With LDA, we obtain for Cd3HgSn4Se4 in P3m1 (remark: doubtful: it includes the strain energy of another functional's geometry) a formation energy of -0.22 eV/atom. With r2SCAN+D3(BJ)-ATM, we obtain for sodium hexafluorostannate in P-31m, trigonal a volume of 13.3 Å³/atom.